Calculated properties

Within LDA on r2SCAN+rVV10 geometries, an unsupported 8-cation-layer (011) slab cleaved from ferroelectric o-ZrO2 (Pca21) (polar c axis, coverage of 3 NH3 per 38 Å² on each face) (remark: not checked against measurements; it may have no barrier to the lower form; some molecules are loosely bound and turn easily; sensitive to the arrangement of H; only metastable) is found to have a vacuum-level shift on going from the negatively to the positively polarised face of -0.70 eV.

Within LDA on r2SCAN+rVV10 geometries, a free-standing (011) film of 5 cation layers cut from polar orthorhombic (Pmn21) HfO2 (indexed on a 3.4 × 5.1 × 3.8 Å cell, with 1 × (OH⁻ added on the positive face and H⁺ added on the negative face) per 43 Å² cell, faces named by its polarization as cut) (remark: not checked against measurements; the film left that phase as it relaxed, and what it became depends on the search; sensitive to the arrangement of H) is found to have a vacuum-level shift on going from the negatively to the positively polarised face of -1.07 eV.

Within r2SCAN on r2SCAN+rVV10 geometries, an unsupported 3-cation-layer (001) slab cleaved from ferroelectric o-Hf0.5Zr0.5O2 (Pca21) (polar axis along c, alternating Hf and Zr planes, clean surfaces) (remark: not checked against measurements; it may have no barrier to the lower form; only metastable) is found to have a vacuum-level shift on going from the negatively to the positively polarised face of -2.40 eV.